DFT results

1. SiO$_{2}$ (amorphous, surface OH: 4.1 nm⁻²), band of the wag of CH2 bonded to C and N (mixed with the umbrella of CH3 bonded to C; 3 modes per cell) at the reacting site after the step O-H* + Hf(NEtMe)4 → O-Hf(NEtMe)3* + HNEtMe, in-plane cell area of 1.5 nm²: r2SCAN+rVV10 (remark: one small patch, and a learned potential made the glass; the product may have lower forms) assigned motion's contribution to the vibrational band 57 %